{"formula": "the reaction Co(tmeda)Cl* → CoCl* + tmeda* on Co/Si-terminated CoSi2(110)", "case": "tmeda: tetramethylethylenediamine", "xc": "optB88-vdW//rev-vdW-DF2", "remark": "this method puts whole depositions too far uphill", "energy of reaction with all species adsorbed separately [eV]": -0.50}
{"formula": "splitting of chemisorbed SiI₃OCH₃ into adsorbed SiI₂OCH₃ and an iodine adatom on Si-terminated NbSi₂(101̄2)", "xc": "optB88-vdW//rev-vdW-DF2", "remark": "not checked against measurements", "energy of reaction with all species adsorbed separately [eV]": -1.60}
{"formula": "otherwise clean Ge(001)-2×1", "case": "reaction CH2CH(CH3)2* → H* + CH2C(CH3)2(g) (β-hydride elimination; the group's β H atom goes to a surface Ge atom that is two bonds from its site) at the two atoms of one dimer (Ge-CH2CH(CH3)2 and Ge-H), 2.56 nm² cell", "xc": "RPBE//r2SCAN+rVV10", "remark": "not checked against measurements", "reaction energy ΔEr to the isolated products [eV]": 0.85, "reaction energy to the adsorbed products, before desorption [eV]": 0.84, "desorption energy E_des (gaseous product) [eV]": 0.01}
{"formula": "reaction of IrF* with H* forming Ir* and HF* on Ir(100)", "xc": "RPBE//rev-vdW-DF2", "remark": "this method puts whole depositions too far uphill", "energy of reaction with all species adsorbed separately [eV]": 1.36}
{"formula": "reaction Al(CH3CH(CH2)CH3)2* + Ni(tmeda)Cl2* → Al(CH3CH(CH2)CH3)2Cl* + Ni(tmeda)Cl* on Al-terminated Ni2Al3(10-11)", "case": "tmeda: tetramethylethylenediamine", "xc": "r2SCAN+rVV10//rev-vdW-DF2", "remark": "this method puts whole depositions too far uphill", "energy of reaction with all species adsorbed separately [eV]": -0.35}
{"formula": "α-cristobalite SiO₂(101) with 4.9 Q3 silanols (single Si-OH) per nm²", "case": "reaction O-La(C5H5)2* + O3 → O-La(C5H5)(C5H5O3)* (oxidant's insertion; following O-H* + LaCp3 → O-La(C5H5)2* + CpH; the grafted La is bonded to two O and two OH of the surface), 1.63 nm² cell", "xc": "rev-vdW-DF2//r2SCAN+rVV10", "remark": "not checked against measurements; other bonds change too", "overall reaction energy, from the separated reactants to the product [eV]": -0.66}
{"formula": "CH₃C(ads) → CH₂C(ads) + H(ads) on Al/Cu-terminated η2-CuAl(001) in the b < c < a axis setting", "xc": "RPBE//rev-vdW-DF2", "remark": "not checked against measurements", "energy of reaction with all species adsorbed separately [eV]": 0.44}
{"formula": "the reaction SiCl3N(C(CH3)(NCH3))(CH3)* → SiCl2N(C(CH3)(NCH3))(CH3)* + Cl* on Ni/Si-terminated NiSi(010) (axes b < a < c)", "xc": "rev-vdW-DF2", "remark": "not checked against measurements; a lower, chelated state may have been missed", "energy of reaction with all species adsorbed separately [eV]": -1.20}
{"formula": "SiH₂Br₂* dissociation into SiHBr₂* + H* on ScSi(010) (Sc/Si termination, c < a < b setting)", "xc": "optB88-vdW//rev-vdW-DF2", "remark": "not checked against measurements; an adsorbate has partly split", "energy of reaction with all species adsorbed separately [eV]": 0.66}
{"formula": "amorphous As₂Se₃ network", "case": "reaction Se-Se + H2O → Se-OH + H-Se of one molecule with one Se-Se bond, at one 2.36 Å bond picked as typical, with the attacked Se bonded to 1 Se and 1 As, and the leaving Se to 1 Se and 1 As at an angle of 108° to the bond", "xc": "PBE0-D3(BJ) on r2SCAN+rVV10 geometries", "remark": "the same calculation in r2SCAN+rVV10 missed its lab check on reaction energies; a learned potential made the glass", "overall reaction energy from the free gas molecule and guest-free glass to the product (negative if downhill) [eV]": 1.23}
{"formula": "otherwise H-passivated Si(110) surface", "case": "reaction SnCl4(g) → SnCl3* + Cl* (dissociative adsorption) at two top atoms that face each other across a trough (bare Si and bare Si), 1.25 nm² cell", "xc": "ωB97M-V//r2SCAN+rVV10", "remark": "not checked against measurements", "overall reaction energy, from the separated reactants to the product [eV]": -3.56}
{"formula": "dissociation of adsorbed HCOOH into adsorbed HCO and OH on Mo(110) with 2.3 cyclopentadienyl (Cp) per nm² already adsorbed", "case": "1.75 nm² cell", "xc": "RPBE//rev-vdW-DF2", "remark": "not checked against measurements", "energy of reaction with all species adsorbed separately [eV]": -1.12}
{"formula": "decomposition Si(CH₃)₂* → SiCH₃* + CH₃* on θ-CuAl₂(101) with Al/Cu termination", "xc": "RPBE//rev-vdW-DF2", "remark": "not checked against measurements", "energy of reaction with all species adsorbed separately [eV]": 0.10}
{"formula": "PF(a) → F(a) + P(a) dissociation step on the Al/Ru-terminated RuAl(110) facet", "xc": "optB88-vdW//rev-vdW-DF2", "remark": "not checked against measurements", "energy of reaction with all species adsorbed separately [eV]": -0.62}
{"formula": "SiHBr₃* dissociation to SiBr₃* and H* on Mo/Si-terminated t-MoSi₂(110)", "xc": "rev-vdW-DF2", "remark": "not checked against measurements", "energy of reaction with all species adsorbed separately [eV]": -0.02}
{"formula": "dissociation of adsorbed CH₃CH₂CHC into adsorbed CH₃CHCHC and H on Pt(111)", "xc": "rev-vdW-DF2", "remark": "not checked against measurements", "energy of reaction with all species adsorbed separately [eV]": 0.07}
{"formula": "the reaction Hf(MeCp)2(NH3)* → Hf(MeCp)(NH3)* + (MeCp)* on Hf/N-terminated HfN(100)", "xc": "r2SCAN+rVV10//rev-vdW-DF2", "remark": "this method puts whole depositions too far uphill", "energy of reaction with all species adsorbed separately [eV]": -0.53}
{"formula": "the reaction N2H4* → 2 NH2* on Ru(10-15) precovered with 2.4 Me-amd per nm²", "case": "1.69 nm² cell, Me-amd: N,N'-dimethylacetamidinate", "xc": "r2SCAN+rVV10//rev-vdW-DF2", "remark": "not checked against measurements", "energy of reaction with all species adsorbed separately [eV]": -2.22}
{"formula": "bare monoclinic HfO2(-111)", "case": "reaction MoCl5 → MoCl4* + Cl* (dissociative adsorption), 1.31 nm² cell", "xc": "rev-vdW-DF2//r2SCAN+rVV10", "remark": "not checked against measurements; the product has a lower form", "overall reaction energy, from the separated reactants to the product [eV]": -3.16}
{"formula": "amorphous GeSe₂ network", "case": "reaction Se-Se + HCl → Se-Cl + H-Se of one molecule with one Se-Se bond, lowest found in a search over such bonds", "xc": "rev-vdW-DF2 on r2SCAN+rVV10 geometries", "remark": "the same calculation in r2SCAN+rVV10 missed its lab check on reaction energies; a learned potential made the glass; the attacked bond doesn't fully break", "overall reaction energy from the free gas molecule and guest-free glass to the product (negative if downhill) [eV]": 0.11}
{"formula": "cyclo[C(CH₂CH₃)CH(O)CHCHCH]* → EtCp* + O* on Rh(100)", "xc": "r2SCAN+rVV10//rev-vdW-DF2", "remark": "not checked against measurements", "energy of reaction with all species adsorbed separately [eV]": -0.81}
{"formula": "step Zr(C₂H₅)Br₃* + H* -> ZrBr₃* + C₂H₆* over Al-terminated D0₂₃ ZrAl₃(110)", "xc": "optB88-vdW//rev-vdW-DF2", "remark": "this method puts whole depositions too far uphill", "energy of reaction with all species adsorbed separately [eV]": 0.19}
{"formula": "dissociation of adsorbed Mo(C₆H₆) into adsorbed Mo and adsorbed C₆H₆ on the Si-terminated Mo₅Si₃(110) surface", "xc": "rev-vdW-DF2", "remark": "this method puts whole depositions too far uphill", "energy of reaction with all species adsorbed separately [eV]": 2.45}
{"formula": "the reaction Ni(dmap)* → Ni* + dmap* on Al-terminated NiAl(100)", "case": "dmap: 1-dimethylamino-2-propoxide", "xc": "RPBE//rev-vdW-DF2", "remark": "this method puts whole depositions too far uphill", "energy of reaction with all species adsorbed separately [eV]": 0.19}
{"formula": "amorphous LaAlO₃ network", "case": "reaction Al-O + H2 → Al-H + H-O of one molecule with one Al-O bond, mean over 3 typical bonds", "xc": "rev-vdW-DF2 on r2SCAN+rVV10 geometries", "remark": "the same calculation in r2SCAN+rVV10 missed its lab check on reaction energies; a learned potential made the glass; the search is unsure in glasses with a metal; many such bonds gave no path; at some sites the attacked bond doesn't fully break", "overall reaction energy from the free gas molecule and guest-free glass to the product (negative if downhill) [eV]": 1.68}
{"formula": "dissociation of SiBr₂I₂* into SiBrI₂* and Br* on the Si-terminated HfSi(210) surface (lattice parameters b < c < a)", "xc": "RPBE//rev-vdW-DF2", "remark": "not checked against measurements; an adsorbate has partly split", "energy of reaction with all species adsorbed separately [eV]": -0.95}
{"formula": "H-covered GaN(0001)-(2×2) surface with N adatoms", "case": "reaction NH2(g) + H* → NH3(g) (abstraction by a radical) at a surface N adatom, 1.05 nm² cell", "xc": "RPBE//r2SCAN+rVV10", "remark": "not checked against measurements", "energy change on going from the separated reactants to the separated products [eV]": -0.10}
{"formula": "OH-containing amorphous SiO₂ (OH/Si molar ratio 1/6, cell composition Si₃₆O₇₅H₆)", "case": "reaction Si-O + H2S → Si-SH + H-O of one molecule with one Si-O bond, at one 1.61 Å bond picked as typical, with the attacked Si bonded to 4 O, and the leaving O to 2 Si at an angle of 150° to the bond", "xc": "r2SCAN on r2SCAN+rVV10 geometries", "remark": "the same calculation in r2SCAN+rVV10 missed its lab check on reaction energies; the glass is a bond-switching model", "overall reaction energy from the free gas molecule and guest-free glass to the product (negative if downhill) [eV]": 1.97}
{"formula": "otherwise clean Si(001)-(2×1) surface", "case": "reaction CH3* + H* → CH4(g) (recombinative desorption) at facing atoms of two dimer rows (Ge-CH3 and Ge-H), 2.36 nm² cell", "xc": "rev-vdW-DF2//r2SCAN+rVV10", "remark": "not checked against measurements; a bare dimer is flat rather than buckled in some state; a state with two lone dangling bonds may have a lower, spin-polarized form", "reaction energy ΔEr to the isolated products [eV]": 0.30}
{"formula": "amorphous Si-O-C network in which 9% of the atoms are C and none are H (model stoichiometry Si₄₂C₁₀O₆₄)", "case": "reaction Si-C + H2S → Si-SH + H-C of one molecule with one Si-C bond, at one 1.93 Å bond picked as typical, with the attacked Si bonded to 2 O and 2 C, and the leaving C to 4 Si at angles of 108°, 111° and 127° to the bond", "xc": "PBE0-D3(BJ) on r2SCAN+rVV10 geometries", "remark": "the same calculation in r2SCAN+rVV10 missed its lab check on reaction energies; the glass is a bond-switching model", "overall reaction energy from the free gas molecule and guest-free glass to the product (negative if downhill) [eV]": 0.45}